r2SCAN+U run on Sr2CoWO6 (space group P21/c) finished: shear modulus = 64 GPa, Young's modulus = 168 GPa
DFT-r2SCAN run on orthorhombic K3AlP2 (space group Ibam) finished: density = 1.97 g/cm³, energy above competing phases = -32 meV/atom, cohesive energy = 2.79 eV/atom
DFT-HSE06 run on tetragonal Cs2NaHoI6 (space group I4/m) (remark: 4f levels left out) finished: calculated least direct gap = 4.47 eV
HSEsol run on trigonal Na3Tm5Ag2Te10 (space group P-3m1) finished: volume = 30.1 Å³ per atom
DFT-HSE06 run on monoclinic BaGaH4 (space group C2/m) finished: energy of formation = -0.35 eV per atom
DFT-r2SCAN run on orthorhombic TiSi2O6 (space group Fdd2) finished: net moment = 0.00 μB per atom
HSEsol run on K4S5 (space group Cm) finished: volume = 28.3 Å³ per atom
DFT-r2SCAN run on tetragonal LaCu2As2 (space group I4/mmm) finished: volume = 18.7 Å³ per atom
DFT-r2SCAN run on triclinic Li2ZrV2O5 (space group P-1) finished: volume = 9.6 Å³ per atom
DFT-r2SCAN run on tetragonal MnCuAl (space group I4mm) finished: energy of formation = -0.18 eV per atom
DFT-r2SCAN run on orthorhombic Cs3Pt2Au2Ga (space group Pmmn) finished: net moment = 0.00 μB per atom
DFT-PBE run on orthorhombic GdCrBeB6 (space group Imm2) finished: density = 5.83 g/cm³, energy above competing phases = 71 meV/atom, cohesive energy = 5.85 eV/atom, states at Fermi level = 0.31 per eV per atom